According to r2SCAN+rVV10, wurtzite ZnO alloyed with Mg at 50% of the cation sites ((0001) film, ε_xx = ε_yy = -3%, single SQS cell (Zn24Mg24O48), single ferroelectric domain) (remark: not checked against measurements) has an e33 of 1.08 C/m2, an e31 of -0.76 C/m2, an e15 of -0.62 C/m2 and an effective e31 of a clamped film of -1.24 C/m2.
At the r2SCAN+rVV10 level, Pt(MeCp)Me3 adsorbed on amorphous Al2O3 with 7.2 OH per nm² (adsorbed as the whole molecule, 0.90 per square nanometre) (remark: one small patch, and a learned potential made the glass; the surface is metastable, as it has a lower form) shows a shortest nonbonded H···Al distance between adsorbate H and surface Al of 2.98 angstrom and a largest Pt-C bond length change upon adsorption of -0.016 angstrom.
According to LAK on r2SCAN geometries, an O atom (bonded to 1 In and 3 Zn at 1.97 to 2.34 Å) in non-crystalline In–Ga–Zn oxide with [In]:[Ga]:[Zn] = 2:3:1 (quenched, defect-free, sample ID 2) (remark: such values missed their lab check; a learned potential made the glass) has a C_Q(¹⁷O) of -2.85 MHz.
According to PBE0-D3(BJ)/SMD//B3LYP-D4, Si-Si oxidation in the SiH2(OH)-SiH3 silicon cluster model by H2O2(aq) (1 M etchant, +3 explicit H2O, multi-step oxidation) (remark: this method missed its lab check) has a maximum Gibbs energy rise from the reactants or any minimum to a later transition state at 25 °C of 74.0 kJ mol⁻¹ and a log10 of the Eyring rate constant per bond (s⁻¹) at 25 °C and 1 M etchant of -0.2.
At the rev-vdW-DF2 level, SiF2CH3 on Si-terminated tetragonal WSi2(112) (remark: this method missed its lab check) shows an E_form using CH4, SiH4, HF and H2 gases as references of -3.23 eV.
At the transition-state theory on HSE06-D3(BJ)//r2SCAN+rVV10 level, the etch step (*O)3SiF + NH3(g) → (*O)2SiF(NH2) + *OH (NH3 breaking the Si-O back bond) on a-SiO2 with 4.1 surface OH sites per nm² (cleavage of the 1.61 Å bond of the Si initially coordinated by F at 1.58 Å and O at 1.60, 1.61 and 1.63 Å, cell area 1.45 nm²) (remark: r2SCAN+rVV10 missed its lab check on barriers; a higher saddle may lie on the way; one patch of a glass that a learned potential made; one site of one small amorphous model; the reference surface relaxed to a lower form; the surface is metastable, as it has a lower form) shows a log10 of the forward rate per vacant site (s⁻¹) from the gas at a reactant partial pressure of 1 Torr and 25 °C of -6.9, a log10 of the forward rate per vacant site (s⁻¹) from the gas at a reactant partial pressure of 1 Torr and 250 °C of -3.3, a log10 of the forward rate per vacant site (s⁻¹) from the gas at a reactant partial pressure of 1 Torr and 600 °C of -1.2, a log10 k (k in s⁻¹, reaction from the adsorbed state, 25 °C) of -6.5, a log10 k (k in s⁻¹, reaction from the adsorbed state, 250 °C) of 1.4 and a log10 k (k in s⁻¹, reaction from the adsorbed state, 600 °C) of 5.5.
According to HSE06-D3(BJ)//r2SCAN+rVV10, the reaction O-H* + SiMe3(OMe) → O-SiMe3* + MeOH (first ligand exchange) on hydroxylated m-HfO2(-111) with 2.3 terminal and 2.3 bridging OH groups per nm² (1.31 nm² surface cell) (remark: r2SCAN+rVV10 missed its lab check on barriers; the barrier may be largely the molecule's release from another site; the saddle covers only part of the step) has an activation energy with respect to the adsorbed reactant of 0.86 eV, a transition-state energy relative to the separated reactants of -0.55 eV, a backward barrier from the adsorbed products of 0.70 eV and a maximum uphill energy along the full pathway through desorption, from any state to any later one of 1.26 eV.
According to rev-vdW-DF2//r2SCAN+rVV10, the reaction Hf(NMe2)4 → Hf(NMe2)3* + NMe2* (Hf(NMe2)4 = tetrakis(dimethylamido)hafnium) at a full inhibitor layer of diethyl sulfide (bound by Et2S → C2H5S* + C2H5*; 2.7 per nm²), less one molecule per cell, on clean W(110) (1.48 nm² supercell) (remark: not checked against measurements; the inhibitors move aside, over an unknown barrier) has an energy of the adsorbed products relative to the separated reactants of -0.19 eV.
According to transition-state theory with Eckart tunneling on PBE0-D3(BJ)//ωB97X-D3(BJ), the gas-phase reaction SiH2Cl2 + N2H4 → SiHCl2NHNH2 + H2 (remark: the same calculation in ωB97M-V missed its lab check on rates) has a base-10 logarithm of the limiting high-pressure rate constant k_∞ in cm³ molecule⁻¹ s⁻¹ at 100 °C of -29.5, a base-10 logarithm of the limiting high-pressure rate constant k_∞ in cm³ molecule⁻¹ s⁻¹ at 200 °C of -26.4, a base-10 logarithm of the limiting high-pressure rate constant k_∞ in cm³ molecule⁻¹ s⁻¹ at 300 °C of -24.3 and a base-10 logarithm of the limiting high-pressure rate constant k_∞ in cm³ molecule⁻¹ s⁻¹ at 400 °C of -22.7.
According to optB88-vdW//rev-vdW-DF2, the decomposition of surface-bound CH3C(C)C(CH)CH2 to surface-bound CH3C(C)C(C)CH2 and hydrogen adatom on Ru(10-15) (remark: the same calculation in rev-vdW-DF2 missed its lab check) has an activation energy from the adsorbed reactant of 0.01 eV.
At the r2SCAN+rVV10 level, the reaction Zr(NMe2)4 → C8H23N4Zr* + H* (by C-H scission, on the surface's metal atoms; Zr(NMe2)4 = tetrakis(dimethylamido)zirconium) at a full inhibitor layer of bis(dimethylamino)dimethylsilane (bound by SiMe2(NMe2)2 → SiC4H12N* + C2H6N*; 1.1 per nm²), less one molecule per cell, on TiN (100), bare (1.78 nm² supercell) (remark: not checked against measurements; its electronic state is in doubt) shows a transition-state energy relative to the separated reactants of -1.89 eV, an energy barrier with respect to the adsorbed state of 1.33 eV, an E_TS(inhibited) − E_TS(uninhibited), each at its best site of 0.40 eV and an energy of the adsorbed products relative to the separated reactants of -2.76 eV.
According to ωB97X-D3(BJ), the pre-reaction complex in the gas-phase reaction of CH3CH2OH with cyclo[OSiH2OSiH2] to give CH3CH2OSiH2OSiH2OH (singlet; second reactant: a molecular model of a siloxane ring of two Si; surface modeled: silica) has a r(Si–O) for the bond made in the reaction of 2.31 angstrom and a Si-O MBO (bond formed on reaction) of 0.27.
According to r2SCAN+rVV10, MoCl5 on a (2×2)-O overlayer at fcc hollows on Ir(111), θ_O = 1/4 ML (coverage 0.98 per nm², reacted: split into MoCl4 (on Ir and O) and Cl (on Ir), 1 Mo-Cl bond opened) (remark: not checked against measurements; other products may be lower) has an adsorption energy of the reacted state relative to the gas-phase molecule (negative if exothermic) of -4.18 eV.
According to r2SCAN molecular dynamics, one impact of a neutral 15 eV Ar atom on bare Mo(110) (incident along the normal, aimed at a point 0.1 Å from the middle of the widest gap between the top atoms, on a line that passes 1.56 Å from Mo at the top and 1.72 Å from Mo at the top, slab at 0 K, at the moment of the greatest force on the projectile) (remark: one trajectory, not a mean) has a force acting on the projectile of 16.8 eV/Å, a distance from the impinging particle to its closest molybdenum neighbor of 1.90 angstrom, a projectile depth coordinate measured from the host's highest atom (positive into the solid) of -0.86 angstrom and an E_kin of the projectile of 3.34 eV.
At the r2SCAN with semicore states level, an O atom (bonded to 2 Ga and 1 Zn at 1.83 to 1.96 Å) in amorphous In-Ga-Zn oxide (In:Ga:Zn = 4:2:3) (defect-free, quenched sample 2) (remark: such values missed their lab check; a learned potential made the glass) shows a C_Q(¹⁷O) of 5.69 MHz.
At the DFT (r2SCAN) level, an O atom (bonded to 3 In and 1 Zn; 3.63 Å from the defect) at an O vacancy holding one H (charge +1; as H on metal; the missing O was bonded to 1 In and 3 Zn; nearest metals Zn at 2.0 Å, Zn at 2.0 Å, In at 2.4 Å, Zn at 2.4 Å and Zn at 3.2 Å) in amorphous indium zinc oxide with an atomic In:Zn ratio of 1:3 (remark: such values missed their lab check; a learned potential made the glass) shows a C_Q(¹⁷O) of 3.09 MHz and a quadrupolar asymmetry parameter η_Q of 0.82.
At the optB88-vdW//rev-vdW-DF2 level, the decomposition of surface-bound CH3CHCHC to surface-bound CH2CHCHC and hydrogen adatom on Ni(111) (remark: not checked against measurements) shows an energy of reaction with all species adsorbed separately of -0.24 eV.
At the r2SCAN + transition-state theory with r2SCAN vibrations level, copper-on-aluminum-site plus aluminum monovacancy pair in Cu3Al intermetallic (space group Pmmn) (with lattice parameters ordered a < b) (remark: this method missed its lab check on diffusion in compounds; its lowest form is Cu vacancy plus 2 × Cu on Al's site) shows a log10(D_defect,a / cm² s⁻¹) at 300 °C of -11.4.
According to RPBE, L21 ScPd2In (remark: the lattice has imaginary phonons at 295 K in one or more functionals) has a cell length a of 6.651 angstrom.
At the TASK on r2SCAN+rVV10 geometries level, 2H-MoS2 (P63/mmc) with P on 1% of the S sites (3.7×10²⁰ cm⁻³) (bulk layered crystal, periodic array of neutral dopants, at the undoped r2SCAN+rVV10 lattice, no spin-orbit coupling) (remark: not checked against measurements) shows a Fermi-surface band velocity as a fraction of the undoped band's, corrected for folding by the dopant superlattice of 0.95, a spectral weight retained by the unfolded band at E_F of 82 %, a P character of the band at the Fermi surface of 4.4 % and a site-projected band weight at the Fermi surface (replaced atom, before doping) of 0.3 %.
At the hybrid DFT (HSE06) level, the Si interstitial in CuAu-ordered Ga0.5Al0.5As (space group P-4m2) (atomically ordered alloy) (remark: a lower state may be missing; this method missed its lab check) shows an ε(+2/0) − E_v of 0.93 eV and an E_c − ε(+2/0) of 0.92 eV.
According to ωB97M-V//ωB97X-D3(BJ), the splitting of Ru(OH)2⁺ in vacuum into neutral Ru(OH) and the OH cation (remark: not checked against measurements; a ground state's spin is unsure) has a ΔE_diss(0 K) of 8.17 eV.
At the RPBE//rev-vdW-DF2 level, the reaction Ni(tmeda)Cl2* + SiH3* → Ni(tmeda)Cl* + SiH3Cl* on Ni-terminated δ-Ni2Si(100) (axes b < a < c) (tmeda: tetramethylethylenediamine) shows an E_TS − E_IS, with the reactants adsorbed separately as the initial state of 1.35 eV.
According to r2SCAN+rVV10, wz-GaN:Ca,Ti with 16.7% Ca and 16.7% Ti as percentages of all cation sites (zero stress, single Ga32Ca8Ti8N48 SQS, monodomain state) (remark: not checked against measurements) has an e33 of 1.16 C/m2, an e31 of -0.47 C/m2, an e15 of -0.27 C/m2 and an effective e31 of a clamped film of -1.00 C/m2.
According to DFT (r2SCAN), P substituting for Al at the coincidence interface of NiAl(110) with O-terminated α-quartz SiO2(0001) (substituting for Al 1.2 Å from the interface plane, one solute atom per 1.74 nm², matched at 15:8 surface cells, rotated by 30°, SiO2 strained by 2.9% and 0.8%) (remark: not checked against measurements; an idealized interface, with no sites tried inside the SiO2; the partner has distorted) has a solute segregation energy, referenced to a substitutional site in bulk NiAl (negative values favour segregation) of -0.97 eV.
At the rev-vdW-DF2 level, BC on Al-terminated gamma-TiAl(110) (remark: this method missed its lab check) shows a formation energy E_f with respect to gaseous BH3, CH4 and H2 of 0.28 eV.
According to optB88-vdW on rev-vdW-DF2 geometries, an ordered monolayer of the thiol C12H26S (R-SH → RS* + H*, R = dodecyl, H* on a surface anion) on bare rutile TiO2(110) (3.49 molecules per square nanometre, with 2 in the computational cell) (remark: this kind of calculation missed its lab check; sensitive to the slab's thickness; such changes were mostly too negative; protons moved, so the layer isn't quite the equation's product) has a surface-dipole contribution to the work function change on coating (vacuum-level step, no band bending) of -1.20 eV.
According to DFT (r2SCAN), phosphorus substituted for scandium at the symmetrical Σ11 (113)[1-10] tilt boundary in Al3Sc with the L1_2 structure (replacing scandium 1.3 Å from the grain-boundary plane, one solute atom for every 1.11 nm²) (remark: not checked against measurements; the solute relaxes over 1 Å off that site) has a solute segregation energy, referenced to a substitutional site in bulk Al3Sc (negative values favour segregation) of -1.54 eV.
According to RPBE//r2SCAN+rVV10, the removal of one surface atom as ZnF2(g) on fluorinated wurtzite-type ZnO(0001) terminated by 5.6 bridge-bonded F per nm², following 1:2 O-to-F exchange of 1.8 O per nm² (1.08 nm² surface cell) (remark: not checked against measurements; a rebuilt layer, which a real surface needn't reach; an upper bound; the polar slab has an unscreened field) has a minimum removal energy over the sites sampled, any ligands coming from the surface of 2.23 eV.
According to rev-vdW-DF2, the elementary step Al(CH3)Cl2* + * → AlCl2* + CH3* on Rh(111) (remark: this method puts whole depositions too far uphill) has an energy of reaction with all species adsorbed separately of -0.13 eV.
At the r2SCAN-D4//PBE0-D3(BJ) level, the gas-phase reaction Mo(iPrCp)2H2 + NH3 → Mo(iPrCp)2H(NH2) + H2 (remark: not checked against measurements) shows a reaction enthalpy at 298 K of 57.7 kJ mol⁻¹.
At the PBEsol on HSE06 geometries level, the model's 12 Si atoms bonded to three O and one Si in the Si in a stack of SiO2-covered Si(110) (model #2) (remark: atoms' shifts narrowly missed their lab check; one small model of the interface; the frozen core made Si's shifts 12% too large in test molecules) shows a mean initial-state Si 2p binding energy shift relative to the average in the Si interior of 1.12 eV, a minimum initial-state Si 2p core-level shift relative to the mean line inside the Si of 0.73 eV and a highest initial-state silicon 2p binding energy minus the corresponding mean inside the Si of 1.40 eV.